DFT results

optB88-vdW//rev-vdW-DF2 gives the conversion of adsorbed CH3C(O)2CHC(CH2)O and adsorbed oxygen into adsorbed CH3C(O)2CC(CH2)O and adsorbed OH on Mo(111) (remark: the same calculation in rev-vdW-DF2 missed its lab check) an activation barrier from the separately adsorbed reactants of 1.74 eV.
optB88-vdW//rev-vdW-DF2 predicts that the reaction Ru(hfac)* + O* → Ru* + CF3C(O)2CHC(CF3)O* on Ru(0001) (hfac: hexafluoroacetylacetonate) (remark: the same calculation in rev-vdW-DF2 missed its lab check; the saddle is only one stage's, and another may be higher; the barrier may be far too high, as the path may not begin at the reactant's lowest pose; DFT didn't follow the whole path) has an activation barrier from the separately adsorbed reactants of 1.62 eV.
RPBE//rev-vdW-DF2 gives the reaction Pt(CH2CHCH2)2* + H* → Pt(CH2CHCH2)* + CH3CHCH2* on Si-terminated PtSi(011) (axes b < a < c) precovered with 2.5 H per nm² (1.58 nm² cell) (remark: the barrier may be too low, as DFT didn't follow the whole path; DFT didn't follow the whole path) an activation barrier from the separately adsorbed reactants of 1.87 eV.
optB88-vdW//rev-vdW-DF2 gives the reaction NiCp(NO)* + H* → Ni(NO)* + CpH* on Ni/Si-terminated NiSi(010) (axes b < a < c) (remark: the same calculation in rev-vdW-DF2 missed its lab check; the path may rise further; only an estimate, as no saddle converged) an activation barrier from the separately adsorbed reactants of 1.41 eV.